First-principles data

| Compound | Case | Method | Remark | Energy relative to the polar Pca21 film [meV per formula unit] |
|---|---|---|---|---|
| Sc-doped m-HfO₂ (P21/c), 6.25 cat% Sc, with 1.56% compensating O vacancies | lattice-matched to the polar phase's (001) plane under 0% biaxial strain, own minimum-energy orientation, cation disorder from a single Hf₃₀Sc₂O₆₃ SQS | HSE06 on r²SCAN+rVV10 geometries | not checked against measurements | -57.9 |
| La-doped m-HfO₂ (P21/c), 6.25 cat% La, with 1.56% compensating O vacancies | lattice-matched to the polar phase's (111) plane under -3% biaxial strain, own minimum-energy orientation, cation disorder from a single Hf₃₀La₂O₆₃ SQS | HSE06 on r²SCAN+rVV10 geometries | not checked against measurements | -0.2 |